Computed values

tetragonal HgBr (mercury monobromide) (space group I4/mmm) by HSE06+D3 => computed Eg 2.81 eV
2H-tungsten(IV) sulfide by HSE06 => computed Eg 1.60 eV; vs observed: band gap = 1.4 eV (indirect, bulk)
CuIn2 (space group P4/mmm) by PBEsol => computed Eg 0.00 eV
K2TeOF4 (space group Cmcm) by HSE06 => computed Eg 6.41 eV
layered lithium niobite by HSE06 => computed Eg 2.41 eV
hexagonal Sc3AuBe3Si2 (space group P-6) by r2SCAN => computed Eg 0.00 eV
orthorhombic BaSrTa2O7 (space group Immm) by r2SCAN+rVV10 => computed Eg 2.74 eV
rutile (titanium(IV) oxide) by DD-r2SCANH => computed Eg 3.45 eV; vs observed: band gap = 3.0 eV (rutile)